First-principles data

Calculations on solid Pb(C9H16NS2)2 (C9H16NS2 has SMILES CCN(C(=S)[S-])C1CCCCC1) (molecular crystal, space group P-1, 2 formula units per primitive cell) with rev-vdW-DF2 (remark: this method missed its lab check on differences between like compounds; probably too high, as the crystal has no thermal expansion or disorder) yield an entropy change on sublimation at 298 K and 1 bar of 277 J/(mol K).
With rev-vdW-DF2, we obtain for solid Cr(C7H8)(C7H5N) (C7H8 has SMILES Cc1ccccc1, C7H5N has SMILES N#Cc1ccccc1) (molecular crystal, space group Pbca, 8 formula units per primitive cell) (remark: this method missed its lab check on differences between like compounds; probably too high, as the crystal has no thermal expansion or disorder) an entropy change on sublimation at 298 K and 1 bar of 205 J/(mol K).
Calculations on solid Pt(C9H12F6NO2)2 (C9H12F6NO2 has SMILES COCCN=C(C)CC([O-])(C(F)(F)F)C(F)(F)F) (molecular crystal, space group P-1, 1 formula unit per primitive cell, hypothetical packing copied from the Pd analogue) with rev-vdW-DF2 (remark: this method missed its lab check on differences between like compounds; probably too high, as the crystal has no thermal expansion or disorder) yield an entropy change on sublimation at 298 K and 1 bar of 268 J/(mol K).